Calculated properties

[rev-vdW-DF2] splitting of Pt(CO)2* into co-products Pt(CO)* and CO* on the (111) face of platinum: Pt-C bond length in the transition state (breaking bond) = 2.56 Å, rigid-slab imaginary frequency at the first-order saddle point, given as a positive number = 166 cm-1, net Bader charge of the adsorbate at the transition state = 0.04 e, ΔZPE‡ (forward) = -0.02 eV